Calculated properties

* cubic V<sub>6</sub>IrGe [Pm-3, cubic], neutral vanadium antisite on the Ge site, 32-atom supercell, referenced to the pure elements: hybrid DFT (HSE06) (remark: doubtful: it includes the strain energy of another functional's geometry) ΔE<sub>f</sub> 0.7 eV
* Ba3Cu3Si2 [R-3m], neutral Ba vacancy (14-fold site), 32-atom cell, from the pure elements: DFT-PBEsol ΔE<sub>f</sub> 1.0 eV
* trigonal Ba<sub>3</sub>ZrTi<sub>2</sub>O<sub>9</sub> [P-3m1, trigonal], neutral Ba monovacancy (VBa) (site 1 of 2), 30-atom supercell, referenced to the pure elements: r²SCAN+rVV10 (remark: doubtful: it includes the strain energy of another functional's geometry) ΔE<sub>f</sub> 10.1 eV
* Y4Cu2ZnGa [R-3m], neutral Y vacancy (next to 4 Cu, 3 Ga and 1 Zn), 32-atom cell, from the pure elements: DFT (r2SCAN) (remark: doubtful) ΔE<sub>f</sub> 2.3 eV
* MgInBi [F-43m], neutral In interstitial, 24-atom cell, from the pure elements: AM05 (remark: doubtful: it includes the strain energy of another functional's geometry) ΔE<sub>f</sub> 0.7 eV
* monoclinic TaTi<sub>2</sub>SnS<sub>8</sub> [C2/m, monoclinic], neutral S monovacancy (VS) (site 2 of 4), 24-atom supercell, referenced to the pure elements: HSE06+D3(BJ) (remark: doubtful: it includes the strain energy of another functional's geometry) ΔE<sub>f</sub> 3.3 eV
* hexagonal AuRhO<sub>2</sub> [P6<sub>3</sub>/mmc, hexagonal], neutral Au antisite on the Rh site (AuRh), 32-atom supercell, referenced to the pure elements: DFT-PBEsol (remark: doubtful) ΔE<sub>f</sub> 3.1 eV
* Ca2IrB [R3m], neutral Ir vacancy, 28-atom cell, from the pure elements: DFT (r2SCAN) ΔE<sub>f</sub> 2.4 eV
* monoclinic Nb<sub>2</sub>IrSi<sub>2</sub> [C2/m, monoclinic], neutral Ir monovacancy (VIr), 30-atom supercell, referenced to the pure elements: hybrid DFT (HSE06) (remark: doubtful: it includes the strain energy of another functional's geometry) ΔE<sub>f</sub> 2.0 eV
* rhombohedral Sc<sub>4</sub>Pd<sub>2</sub>CuGa [R-3m, rhombohedral], neutral Pd antisite on the Sc site (PdSc) (8-fold site), 32-atom supercell, referenced to the pure elements: PET-OMAD-S (machine-learned potential) ΔE<sub>f</sub> 0.4 eV
* orthorhombic CsKCdSn [Amm2, orthorhombic], neutral K self-interstitial (K<sub>i</sub>), 32-atom supercell, referenced to the pure elements: r²SCAN+D3(BJ)-ATM ΔE<sub>f</sub> 0.7 eV
* monoclinic In<sub>2</sub>NP [Cm, monoclinic], neutral In monovacancy (VIn) (site 5 of 6), 36-atom supercell, referenced to the pure elements: hybrid DFT (HSE06) (remark: doubtful: it includes the strain energy of another functional's geometry) ΔE<sub>f</sub> 5.1 eV
* tetragonal CuIn<sub>2</sub>AsTe<sub>2</sub> [I-4m2, tetragonal], neutral Cu antisite on the In site (CuIn), 30-atom supercell, referenced to the pure elements: PET-OMAD-S (machine-learned potential) ΔE<sub>f</sub> 1.0 eV
* tetragonal Sr<sub>2</sub>Au<sub>4</sub>ZnGe<sub>3</sub> [P-4m2, tetragonal], neutral interstitial C atom (C<sub>i</sub>), 30-atom supercell, referenced to the pure elements: DFT-PBEsol ΔE<sub>f</sub> 3.2 eV
* tetragonal Co<sub>3</sub>Pt<sub>2</sub>Ni<sub>3</sub> [P-4m2, tetragonal], neutral Pt antisite on the Co site (PtCo) (next to 2 Co, 6 Ni and 4 Pt), 32-atom supercell, referenced to the pure elements: MACE-MPA-0 (machine-learned potential) ΔE<sub>f</sub> 0.0 eV
* tetragonal ordered Cd<sub>0.5</sub>Zn<sub>0.5</sub>I<sub>2</sub> [P-4m2, tetragonal], neutral I monovacancy (VI) (next to 2 Zn), 24-atom supercell, referenced to the pure elements: DFT (LDA) (remark: doubtful: it includes the strain energy of another functional's geometry) ΔE<sub>f</sub> 3.0 eV